LDA run on AgMo3 (space group Cmmm) finished: formation energy = 0.22 eV per atom
PBEsol run on AgCu3 (space group Pmmm) finished: formation energy = 0.08 eV per atom
PBEsol run on ReV (space group Pm-3m) finished: formation energy = -0.36 eV per atom
SG4 run on AlCu3Zn2 (space group Cmmm) finished: formation energy = -0.16 eV per atom
BLYP run on Bi2O8SrZr (space group C2/m) finished: formation energy = -1.88 eV per atom
r2SCAN run on CuPS (space group Pnma) finished: formation energy = -0.31 eV per atom
PBEsol run on ordered Si0.625Ge0.375 (space group Cm) finished: formation energy = 0.02 eV per atom
r2SCAN+SOC run on AgCa3Sn2 (space group P4/mmm) finished: formation energy = -0.56 eV per atom
PET-OMat-S (machine-learned potential) run on KBaP (space group F-43m) finished: formation energy = -0.68 eV per atom
PET-MAD-S 1.6 (machine-learned potential) run on Y2Ir2Zn (space group Immm) finished: formation energy = -0.85 eV per atom
HSE06 run on CaHfNbIr2 (space group I-4m2) (remark: doubtful: it includes the strain energy of another functional's geometry) finished: formation energy = -0.69 eV per atom
PET-OMat-S+D3(BJ) (machine-learned potential) run on InLi2S3SeY (space group Pm) finished: formation energy = -1.45 eV per atom